Computed values

At the MACE-MPA-0 (machine-learned potential) level, orthorhombic Mo2C (under biaxial strain of +1% in the (001) plane) shows an energy difference ΔE with respect to the unstrained lattice of 3.544 meV/atom and a mean in-plane stress σ∥ (positive = tensile) of 4.551 GPa. According to PBEsol, 15R-SiC (uniaxial strain ∥ [0001]: -0.5%) has an a of 3.082 Å, a c-axis lattice parameter of 37.61 Å, a mass density of 3.229 g cm⁻³, a mean NN distance of 1.884 Å, a smallest first-neighbour distance of silicon of 1.883 Å and a distance from Si to its farthest first-shell neighbor of 1.889 Å. In the lab, unstrained SiC (15R, R3m) shows a = 3.073 Å and a density of 3.21 g/cm³. According to PBE, wurtzite CdS (P63mc) has a hole effective mass mh* harmonically averaged over directions of 0.327 m_0. As measured, CdS (P63mc) has a hole mass of 0.8 m_e (wurtzite). According to SevenNet-0 (machine-learned potential), ZnHgCd2Te4 (P3m1, #156) (remark: without LO-TO splitting) has a highest phonon wavenumber at q = 0 (without LO–TO splitting) of 156 cm⁻¹. According to PBE, Zr3Hf3N4 (C2/m, #12) (uniaxial strain ∥ [001]: -3%) has a density of electronic states g(E) within roughly 0.2 eV on either side of the Fermi level of 0.399 states/eV per atom, an energy difference ΔE with respect to the unstrained lattice of 12.72 meV/atom and a uniaxial stress (tension positive) of -9.447 GPa. At the MACE-MPA-0 (machine-learned potential) level, ZnMg3O4 (R-3m, #166) (uniaxial strain ∥ [11-20]: +1%) (remark: without LO-TO splitting) shows a highest phonon wavenumber at q = 0 (without LO–TO splitting) of 575 cm⁻¹. According to PBE, Ni2FeMoP2 (Amm2, #38) has a net magnetic moment μ of 0.3 μ_B/atom. According to MACE-MPA-0 (machine-learned potential), RhAl4 (I4/m) (remark: without LO-TO splitting) has a highest phonon wavenumber at q = 0 (without LO–TO splitting) of 332 cm⁻¹. At the GW (G0W0@PBE) level, cubic WO3 (-3% axial strain along [110] at fixed cross-section) shows a computed band gap of 1.1 eV. Measurements on unstrained WO3 (P21/c) find a band gap of 2.7 eV (indirect). At the GFN1-xTB (tight binding) level, AlInPAs (P3m1, #156) (under biaxial strain of -1.6% in the (0001) plane) shows an energy difference ΔE with respect to the unstrained lattice of 4.681 meV/atom and a mean in-plane stress σ∥ (positive = tensile) of -2.049 GPa. At the MACE-MPA-0 (machine-learned potential) level, β-quartz SiO2 (+3% biaxial (10-10) strain at constant perpendicular cell length) shows a lowest optical-branch frequency at the BZ center (negative for an imaginary mode) of 98.87 cm⁻¹. At the vdW-DF-C09 level, Ca2MgH4P2O10 (P-1) shows a me* of 0.47 m_0. According to PBEsol, BaSiO3 (Amm2, #38) (under biaxial strain of +2% in the (001) plane) (remark: doubtful) has an energy difference ΔE with respect to the unstrained lattice of 7.526 meV/atom. According to r2SCAN, CuAgRu (P3m1, #156) (remark: doubtful: it includes the strain energy of another functional's geometry) has a heat of formation of 0.4 eV per atom. At the rSCAN level, GaYO3 (P6_3/mmc, #194) shows a heat of formation of -3.0 eV per atom. At the PBEsol level, Pd2Co5 (C2/m, #12) (under biaxial strain of +1.5% in the (100) plane) shows an a of 8.331 Å, a b-axis length of 2.619 Å, a c-axis lattice parameter of 7.685 Å, a mass density of 10.09 g cm⁻³, a mean NN distance of 2.460 Å and a smallest first-neighbour distance of cobalt of 2.393 Å.